Calculated properties

When Si-site As (As_Si) in orthorhombic SiGe [Iba2] (12.5% As) is calculated with GGA-PBEsol, the lattice parameter a is 6.799 Å, the unit-cell parameter b is 6.803 Å, the unit cell dimension c is 6.808 Å, the mean dopant-site bond length (CN = 4) is 2.496 Å and the volumetric strain based on volume per atom is 1.488 %. When rhombohedral SnGeSTe(11-20) [R3m] (6.2 Å film) is calculated with PET-OMAD-S (machine-learned potential), the specific surface energy is 0.46 J m⁻². We ran LDA on trigonal PdTeSe [P3m1] and found that its electronic density of states near the Fermi level (within about 0.2 eV) is 0.450 states/eV per atom and its average Fermi velocity is 5.695 10⁵ m/s. When hexagonal Sr3CrN3 [P63/m] is calculated with GGA-PBE, the enthalpy of formation is -0.85 eV per atom. We ran LDA on orthorhombic SnSi2Ge3(0 1 0) [Imm2] (18.0 Å film, hydrogen-capped) and found that its surface energy γ relative to the bulk crystal and gas-phase H2 is 0.202 J m⁻². When tetragonal Bi2O2Se(1 0 1) [I4/mmm] (3.7 Å film) is calculated with GGA-PBE, the nearest-neighbor distance averaged over all atoms is 2.299 Å, the distance between the top and bottom atomic planes of the slab is 1.988 Å and the min. internuclear distance is 2.132 Å. We ran HSE06@PBE on a neutral F-site vacancy (V_F) in rhombohedral AlF3 (32-atom cell) and found that its computed widest gap in the density of states around E_F is 6.264 eV, its computed HOMO-LUMO energy gap ΔE_HL is 2.608 eV, its net spin magnetisation per cell is 1 μ_B and its largest local magnetic moment (spin contribution) is 0.099 μ_B. Experimentally, undoped AlF3 (R-3c) has a band gap of 11.0 eV (approximate value). We ran WC on the (100) surface of Pb3S2Se [Imm2] (4.3 Å film) and found that its IP is 4.88 eV.